Simulation summary

orthorhombic lanthanum titanium trioxide (No. 62), Sr atom occupying a La lattice site, 1/8 substitution
functional: PBEsol+DMFT
maximum PM-phase persistent d-shell moment: 0.388 μ_B
maximum short-time (τ = 0) d-shell moment: 1.340 μ_B

Cu3AsS4 (No. 121), Ni atom occupying an As lattice site, 1/5 substitution
functional: PBEsol+DMFT
maximum PM-phase persistent d-shell moment: 0.338 μ_B
maximum short-time (τ = 0) d-shell moment: 1.153 μ_B

BaNi2P2O8 (No. 148)
functional: PBEsol+DMFT
remark: not the ground state
maximum PM-phase persistent d-shell moment: 1.872 μ_B
maximum short-time (τ = 0) d-shell moment: 1.906 μ_B

Mn5NiS8 (I-4m2), Fe substituting for Mn (4-fold site), 1 in 10
functional: PBEsol+DMFT
maximum PM-phase persistent d-shell moment: 3.625 μ_B
maximum short-time (τ = 0) d-shell moment: 3.794 μ_B

Fe5Pt4Ni7 (No. 47)
functional: PBEsol+DMFT
maximum PM-phase persistent d-shell moment: 2.669 μ_B
maximum short-time (τ = 0) d-shell moment: 2.858 μ_B

TaCoAl2 (No. 123), (110) surface, 6.0-Å-thick slab
functional: PBEsol+DMFT
maximum PM-phase persistent d-shell moment: 0.499 μ_B
maximum short-time (τ = 0) d-shell moment: 1.427 μ_B
quasiparticle mass enhancement 1/Z: 1.502

MnPbTeO6 (No. 149), (11-20) surface, 5.1-Å-thick slab
functional: PBEsol+DMFT
remark: not the ground state
maximum PM-phase persistent d-shell moment: 2.859 μ_B
maximum short-time (τ = 0) d-shell moment: 3.076 μ_B

NbNi2Al (P4/mmm), (110) surface, 13.7 Å film
functional: PBEsol+DMFT
maximum PM-phase persistent d-shell moment: 0.199 μ_B
maximum short-time (τ = 0) d-shell moment: 1.794 μ_B
quasiparticle mass enhancement 1/Z: 1.256

MnPtCu2 (No. 139), Ga atom occupying a Cu lattice site, dopant: Ga, 25%
functional: PBEsol+DMFT
maximum PM-phase persistent d-shell moment: 3.717 μ_B
maximum short-time (τ = 0) d-shell moment: 3.837 μ_B

La3Mn2Sb3O14 (No. 166), In atom occupying a Mn lattice site (8-fold site), 1/4 substitution
functional: PBEsol+DMFT
maximum PM-phase persistent d-shell moment: 4.847 μ_B
maximum short-time (τ = 0) d-shell moment: 4.863 μ_B

Mn8Co (I4/mmm), (101) surface, 6.2 Å film
functional: PBEsol+DMFT
maximum PM-phase persistent d-shell moment: 3.035 μ_B
maximum short-time (τ = 0) d-shell moment: 3.346 μ_B

rock salt titanium(III) nitride
functional: PBEsol+DMFT
maximum PM-phase persistent d-shell moment: 0.110 μ_B
maximum short-time (τ = 0) d-shell moment: 1.426 μ_B

rock salt columbium carbide (No. 225), Br atom occupying a C lattice site, 1/16 substitution
functional: PBEsol+DMFT
maximum PM-phase persistent d-shell moment: 0.098 μ_B
maximum short-time (τ = 0) d-shell moment: 1.665 μ_B

Fe3Co2Pt3Ni4 (Pm), neutral Ni vacancy (next to 2 Co, 4 Fe and 6 Ni), 24-atom cell
functional: PBEsol+DMFT
maximum PM-phase persistent d-shell moment: 2.680 μ_B
maximum short-time (τ = 0) d-shell moment: 2.863 μ_B

iron monoaluminide (FeAl) (No. 74)
functional: PBEsol+DMFT
maximum PM-phase persistent d-shell moment: 1.187 μ_B
maximum short-time (τ = 0) d-shell moment: 2.007 μ_B
quasiparticle mass enhancement 1/Z: 3.175

MnCo2Sn (No. 123), Ge atom occupying a Sn lattice site, dopant: Ge, 25%
functional: PBEsol+DMFT
maximum PM-phase persistent d-shell moment: 3.481 μ_B
maximum short-time (τ = 0) d-shell moment: 3.643 μ_B

MgTiZn (P4/nmm), (001) surface, 10.3 Å film
functional: PBEsol+DMFT
maximum PM-phase persistent d-shell moment: 0.172 μ_B
maximum short-time (τ = 0) d-shell moment: 1.711 μ_B
quasiparticle mass enhancement 1/Z: 1.172

Fe4CoAl (No. 123), neutral antisite Fe on the Al sublattice, supercell of 24 atoms
functional: PBEsol+DMFT
maximum PM-phase persistent d-shell moment: 2.297 μ_B
maximum short-time (τ = 0) d-shell moment: 2.619 μ_B

Fe8InGaAl6 (Fmmm)
functional: PBEsol+DMFT
maximum PM-phase persistent d-shell moment: 0.767 μ_B
maximum short-time (τ = 0) d-shell moment: 1.816 μ_B
quasiparticle mass enhancement 1/Z: 1.845

CoCrP2 (No. 11), (010) surface, 10.7-Å-thick slab
functional: PBEsol+DMFT
maximum PM-phase persistent d-shell moment: 1.497 μ_B
maximum short-time (τ = 0) d-shell moment: 2.419 μ_B

Co2Pt3NiCuAu (No. 2)
functional: PBEsol+DMFT
maximum PM-phase persistent d-shell moment: 1.609 μ_B
maximum short-time (τ = 0) d-shell moment: 1.886 μ_B
quasiparticle mass enhancement 1/Z: 3.888

La2PdZnAs2O2 (No. 115)
functional: PBEsol+DMFT
maximum PM-phase persistent d-shell moment: 0.056 μ_B
maximum short-time (τ = 0) d-shell moment: 0.767 μ_B

DyNiSb2 (No. 129), Mn atom occupying a Ni lattice site, dopant: Mn, 25%
functional: PBEsol+DMFT
maximum PM-phase persistent d-shell moment: 2.972 μ_B
maximum short-time (τ = 0) d-shell moment: 3.228 μ_B

Mn2NiAl3 (No. 123)
functional: PBEsol+DMFT
maximum PM-phase persistent d-shell moment: 2.496 μ_B
maximum short-time (τ = 0) d-shell moment: 2.923 μ_B